Calculated properties

- fluorine-terminated m-HfO2(001) with a bridging F density of 7.6 nm⁻², Si atom (bonded to N and 3 C; one of 2 alike) of intact adsorbed SiMe3(NHSiMe3), θ = 0.95 nm⁻²: PBEsol ΔSCF on r²SCAN+rVV10 geometries (remark: not checked against measurements; one of several forms of this termination; the surface is metastable, as it has a lower form) ΔBE(Si 2p3/2) relative to Si bonded to N and 3 C in gas-phase SiMe3(NHSiMe3) 0.05 eV
- Ru(0001) slab with an ordered (2×2) overlayer of O adatoms in threefold hcp positions (¼ monolayer), Si atom (bonded to 2 F, and to O and Ru of the surface) of intact adsorbed SiF2, θ = 0.99 nm⁻²: PBEsol ΔSCF on r²SCAN+rVV10 geometries (remark: not checked against measurements; a bond of the surface opens) work-function-corrected Si 2p3/2 binding energy shift vs. Si with 2 bonded F neighbours in SiF2 vapour (Φ of the adsorbate-free surface added) -4.01 eV
- Ge(100)-(2×1), with one H on each dimer atom, Si atom (in Cl5Si2; bonded to 3 Cl and Si) of the adsorbed product of the step Ge-H* + Si2Cl6 → Ge-Si(SiCl3)Cl2* + HCl (SiCl3 = trichlorosilyl), coverage 0.78 per nm²: r²SCAN ΔSCF on r²SCAN+rVV10 geometries (remark: not checked against measurements; the product may have lower forms) Si 2p3/2 core-level shift (CLS) from the line of Si with bonds to 3 Cl and to Si in gas-phase Si2Cl6 -1.76 eV, ΔBE_initial-state(Si 2p3/2) vs. Si bonded to 3 Cl and Si in Si2Cl6(g) -0.35 eV, ΔBE_final-state(Si 2p3/2) vs. Si bonded to 3 Cl and Si in Si2Cl6(g) -1.41 eV
- pristine TiN (100) facet, Si atom (bonded to Ti of the surface) of intact adsorbed SiI4, θ = 0.86 nm⁻²: PBEsol ΔSCF on r²SCAN+rVV10 geometries (remark: not checked against measurements; partly dissociated, with a bond stretched by over 18%; at best metastable, as a reacted form is lower) work-function-corrected Si 2p3/2 binding energy shift vs. Si with 4 bonded I neighbours in SiI4 vapour (Φ of the adsorbate-free surface added) -6.11 eV
- pristine Cu2O (111) facet, Si atom (in C3H9Si; bonded to 3 C, and to O of the surface) of reacted SiHMe3 (split into C3H9Si (on O) and OH (with O from the slab, with no bond to the surface)), θ = 0.81 nm⁻²: r²SCAN ΔSCF on r²SCAN+rVV10 geometries (remark: not checked against measurements; another termination may be more stable; the surface is metastable, as it has a lower form; includes a rearrangement of the slab; other products may be lower) core-level Si 2p3/2 binding-energy shift (relative to Si bonded to H and 3 C in gaseous SiHMe3) 0.53 eV, initial-state part of the Si 2p3/2 shift (relative to Si bonded to H and 3 C in gaseous SiHMe3) 1.75 eV, final-state (screening) part of the Si 2p3/2 shift (relative to Si bonded to H and 3 C in gaseous SiHMe3) -1.22 eV
- (2×1)-reconstructed bare diamond(100) surface with unbuckled dimers, Si atom (in SiH3; bonded to 3 H, and to C of the surface) of reacted SiH4 (split into SiH3 (on C) and H (on C)), θ = 0.99 nm⁻²: HSE06 ΔSCF on r²SCAN+rVV10 geometries (remark: not checked against measurements; other products may be lower) Si 2p3/2 chemical shift referenced to the silicon atom bonded to 4 H in the free SiH4 molecule -1.15 eV
- α-cristobalite SiO2(101) surface with 4.9 single silanol groups per nm², Si atom (in Cl2HO3Si; bonded to O and 2 Cl, and to O of the surface) of the adsorbed product of the step O-SiHCl2* + O3 → O-SiCl2(OOOH)* (earlier: SiHCl3 binds at O-H and loses Cl as HCl), θ = 0.61 nm⁻²: PBEsol ΔSCF on r²SCAN+rVV10 geometries (remark: not checked against measurements; the product may have lower forms) shift in silicon 2p3/2 binding energy from that of silicon bonded to H and 3 Cl in SiHCl3 vapour -0.50 eV
- bare (0001) β-Si3N4, Si atom (in C4H9Si; bonded to 4 C) of reacted SiMe4 (split into C4H9Si (on Si) and 3 × H (on N)), θ = 0.67 nm⁻²: PBEsol ΔSCF on r²SCAN+rVV10 geometries (remark: not checked against measurements; the surface is metastable, as it has a lower form; other products may be lower) core-level Si 2p3/2 binding-energy shift (relative to Si bonded to 4 C in gaseous SiMe4) 0.49 eV